| Crystal | System | Functional | Remark | Result |
|---|---|---|---|---|
| (111) face of silicon with one hydrogen atom bonded to each outermost atom | recoil ejection of SiH from the surface, kick 25° from the outward normal at a random open azimuth to the group SiH as a whole, which has 3 Si-Si bonds to the surface and whose Si lies 1.50 Å below the highest atom, 1.15 nm² cell at 0 K, one trajectory after a recoil of 10.03 eV | r2SCAN molecular dynamics | - | force pulling the SiH back (at 93.36 fs) 0.47 eV/Å; force pulling the SiH back (at 119.26 fs) 0.38 eV/Å; force pulling the SiH back (at 149.94 fs) 0.19 eV/Å |
| an isolated pair of neutral Rb and Zr atoms | lowest electronic state found, relative to the separate atoms | scalar-relativistic MP2 | not checked against measurements | interaction energy (0.35 Å apart) 6206.9 eV; interaction energy (0.4 Å apart) 4342.8 eV; interaction energy (0.45 Å apart) 3178.9 eV; interaction energy (0.5 Å apart) 2288.1 eV; interaction energy (0.6 Å apart) 1236.8 eV; interaction energy (0.7 Å apart) 733.6 eV |
| clean monoclinic ZrO$_{2}$($\bar{1}$11) surface | O atom (bonded to H and C, and to Zr of the surface) of intact adsorbed HCOOH, adsorbed at an areal density of 0.75/nm² | r2SCAN ΔSCF on r2SCAN+rVV10 geometries | not checked against measurements; at best metastable, as a reacted form is lower | core-level O 1s binding-energy shift (relative to O bonded to H and C in gaseous HCOOH) -2.25 eV; initial-state part of the O 1s shift (relative to O bonded to H and C in gaseous HCOOH) -0.13 eV; final-state (screening) part of the O 1s shift (relative to O bonded to H and C in gaseous HCOOH) -2.12 eV |
| Ga-Zn-O in the amorphous phase (Ga:Zn at. ratio 1:2) | Zn atom (bonded to 5 O; to 4 O without the defect; 2.52 Å from the defect) at interstitial H (charge +1; as a hydroxyl; nearest metals Ga at 2.4 Å, Zn at 2.5 Å, Zn at 2.5 Å, Zn at 2.6 Å and Zn at 2.8 Å) | LAK on r2SCAN geometries | such values missed their lab check; a learned potential made the glass; includes a lasting rearrangement of the glass | quadrupole coupling C_Q of ⁶⁷Zn -16.9 MHz |
| neutral Sb atom interacting with a neutral I atom in vacuum | lowest-energy spin-unrestricted solution found | scalar-relativistic r2SCAN | - | expectation value of S² (0.35 Å apart) 2.01; expectation value of S² (0.4 Å apart) 2.00; expectation value of S² (0.45 Å apart) 2.01; expectation value of S² (0.5 Å apart) 2.01; expectation value of S² (0.6 Å apart) 2.15; expectation value of S² (0.7 Å apart) 6.01 |
| gaseous SiMe3(tBu) | name: (tert-butyl)trimethylsilane | ωB97M-V without VV10//ωB97X-D3(BJ) | - | dipole moment 0.10 D |
| bare ruthenium(0001) | MoO2Cl2 adsorbed on a full inhibitor layer of 3-hexyne (bound by hexyne → C6H9* + ½ H2; 3.2 per nm²), simulation cell cross-section 1.57 nm² | rev-vdW-DF2//r2SCAN+rVV10 | not checked against measurements | molecular adsorption energy (negative if bound) -0.56 eV |
| gaseous CuFCl | name: chlorofluorocopper | ωB97M-V without VV10//ωB97X-D3(BJ) | - | dipole moment 0.13 D |
| amorphous In-Ga-Zn oxide (In:Ga:Zn = 2:1:1) | Ga atom (bonded to 5 O; to 4 O without the defect; 2.41 Å from the defect) at an O vacancy holding two H (charge +2; as one H on metal and a hydroxyl; the missing O was bonded to 1 In, 1 Ga and 2 Zn; nearest metals In at 1.8 Å, Zn at 2.0 Å, Zn at 2.2 Å, Ga at 2.4 Å and Zn at 3.6 Å) | r²SCAN | not checked against measurements; a learned potential made the glass; without the cell's charged background, about 0.2 eV higher per unit of positive charge; with the core hole its sign may differ | initial-state Ga 1s binding-energy shift (relative to its element's mean in the defect-free film) 0.04 eV; initial-state Ga 1s binding-energy shift (relative to the same atom without the defect) 0.12 eV |
| bare copper(111) | reaction [C6H4S]H* + RuO4 → [C6H4S]ORuO2(OH)* at a full inhibitor layer of benzenethiol (bound by PhSH → C6H5S* + ½ H2; 5.4 per nm²), lateral cell area 1.48 nm², under 10 Pa of gas | transition-state theory on r2SCAN+rVV10 | not checked against measurements; with estimated vibrations | log10 of the reverse rate constant in s⁻¹ (250 °C) -4.6; log10 of the reaction probability per collision (250 °C) -5.2 |
| the gas-phase dissociative electron attachment e⁻ + SeMe(NCO) → SeMe⁻ + NCO | - | r2SCAN-D4//ωB97X-D3(BJ) | not checked against measurements | thermochemical threshold energy at 0 K 0.87 eV |
| amorphous SiO$_{2}$ surface with 4.1 OH groups per nm² | band of the O-H stretch of OH bonded to Si (2 modes per cell) at the reacting site before the step O-H* + SiMe3Cl → O-SiMe2Cl* + CH4, supercell cross-section 1.5 nm² | r2SCAN+rVV10 | such values missed their lab check in r2SCAN+rVV10; one small patch, and a learned potential made the glass | harmonic wavenumber (intensity-weighted mean) 3842 cm-1; anharmonic wavenumber (Morse estimate) 3657 cm-1; harmonic wavenumber with D in place of H 2798 cm-1 |
| Ir | C interstitial, in the lowest-energy configuration along its migration path | RPBE | the same calculation in PBEsol missed its lab check | relaxation volume 8.4 Å³ |
| Y-doped m-ZrO$_{2}$ (P21/c), 6.25 cat% Y, with 1.56% compensating O vacancies | -3% biaxial strain relative to the polar phase's (001) plane, lowest-energy orientation for this phase, one Zr$_{30}$Y$_{2}$O$_{63}$ SQS cell | LDA | not checked against measurements | energy relative to the polar Pca21 film -8.0 meV per formula unit |
| gaseous LaCp3(NMe3) | - | PBE0-D3(BJ) | - | shortest La-C distance (centre to ligand) 2.817 Å; longest La-C distance (centre to ligand) 2.878 Å; La-N distance (centre to ligand) 2.830 Å; intrinsic atomic orbital charge on the central La 1.09 e; Bader charge on the central La 1.89 e |
| the aqueous equilibrium [RuO(HO2)(O2)(OH)(H2O)] + H2O2 ⇌ [RuO(HO2)2(O2)(H2O)] + H2O | ligand, in any protonation state: peroxide | ωB97M-V/SMD//B3LYP-D4 with no outer waters | not checked against measurements, and ωB97M-V/SMD's mean absolute error on binding constants is 8.1 log units; a ligand is largely a radical, so the oxidation state is only formal | log10 of the equilibrium constant at 25 °C 0.7; standard Gibbs energy of reaction at 25 °C -4.2 kJ/mol |
| an isolated pair of neutral He and Os atoms | lowest electronic state found, relative to the separate atoms | scalar-relativistic MP2 | not checked against measurements; lacks spin-orbit coupling, which matters here | interaction energy (0.6 Å apart) 140.1 eV; interaction energy (0.7 Å apart) 81.04 eV; interaction energy (0.8 Å apart) 48.15 eV; interaction energy (0.9 Å apart) 28.87 eV; interaction energy (1 Å apart) 17.30 eV; interaction energy (1.1 Å apart) 10.38 eV |
| neutral Tc atom interacting with a neutral Pb atom in vacuum | state: lowest found, energy reference: free atoms | scalar-relativistic Hartree-Fock | not checked against measurements; lacks spin-orbit coupling, which matters here | interaction energy (1.1 Å apart) 197.7 eV; interaction energy (1.2 Å apart) 133.1 eV; interaction energy (1.3 Å apart) 90.89 eV; interaction energy (1.4 Å apart) 62.84 eV; interaction energy (1.5 Å apart) 43.25 eV; interaction energy (1.6 Å apart) 29.48 eV |
| monoclinic HfO$_{2}$ | Ir interstitial, N↑ − N↓ equivalent to 0 μB at q = +3 and 1 μB at q = +2 | HISS | a lower electronic state was found; an unsure charge correction; such values missed their lab check | vertical emission energy if radiative (electron capture at charge +3) 1.34 eV; vertical photoionization energy (electron release from charge +2) 6.21 eV |
| Ta–Cl bond cleavage in adsorbed TaCl, leaving Ta* and Cl*, on Al$_{3}$Ta(110) with Al termination | - | harmonic transition-state theory on r2SCAN+rVV10//rev-vdW-DF2 | the same calculation in rev-vdW-DF2 missed its lab check on barriers | log10 of the forward rate constant in s⁻¹ (200 °C) -0.3; log10 of the forward rate constant in s⁻¹ (300 °C) 1.9; log10 of the forward rate constant in s⁻¹ (400 °C) 3.5; log10 of the backward rate constant in s⁻¹ (300 °C, per site at unit coverages) 11.1 |
| neutral Be atom interacting with a neutral Mo atom in vacuum | state: lowest found, energy reference: free atoms | scalar-relativistic r2SCAN | not checked against measurements | interaction energy (0.1 Å apart) 11418.1 eV; interaction energy (0.125 Å apart) 7864.8 eV; interaction energy (0.15 Å apart) 5683.9 eV; interaction energy (0.2 Å apart) 3319.6 eV; interaction energy (0.25 Å apart) 2157.3 eV; interaction energy (0.3 Å apart) 1471.6 eV |
| protolytic elimination of HCl from HfCl$_{4}$ + H$_{2}$O$_{2}$ to form Hf(OOH)Cl$_{3}$ in the gas phase | - | PW6B95-D3(BJ)//ωB97X-D3(BJ) | the same calculation in ωB97M-V missed its lab check on transition metals' reaction enthalpies | reaction enthalpy at 298 K 3.7 kJ/mol |
| gas-phase reaction AlBrI2 → AlBrI + I | - | r2SCAN-D4//PBE0-D3(BJ) | not checked against measurements | reaction enthalpy at 298 K 312.5 kJ/mol |
| clean amorphous InGaZnO$_{4}$ surface | C atom (in C6H18N3Si; bonded to 3 H and N; C-N 1.48 Å) of reacted SiH(NMe2)3 (split into C6H18N3Si (on O and Zn) and H (on Ga)), adsorbed at an areal density of 0.86/nm² | r2SCAN+rVV10 | one small patch, and a learned potential made the glass; other products may be lower | shortest bond length C-H 1.09 Å; longest bond length C-H 1.10 Å; height above the adsorbate-free surface's top heavy atom 0.7 Å |